Computed values

- NaRhP2O7 (P2_1): DFT-r2SCAN V/N 11.9 Å³/atom
- K2MnSn3O8 (R3m): r2SCAN+U V/N 16.3 Å³/atom